DFT results

Task: estimate the ωB97X-D3(BJ) result for the transition state of the gas-phase protolysis CoCp2 + HCl → CoCpCl + CpH (doublet path).
Answer: r_Co–C (breaking bond) 2.05 Å, order of the breaking cobalt-carbon bond from Mayer analysis 2.09, r_H–Cl (breaking bond) 2.25 Å, order of the breaking hydrogen-chlorine bond from Mayer analysis 0.15, Co···Cl separation in the nascent bond 3.55 Å and Mayer bond order of the incipient Co···Cl bond 0.09

Task: estimate the r2SCAN+rVV10 result for wurtzite Al0.83Sc0.17N with La on 8.33% of the cation sites (stress-free, one quasi-random Al36Sc8La4N48 cell).
Answer: effective coordination number of nitrogen 3.6 and mean bond length at N sites 1.938 Å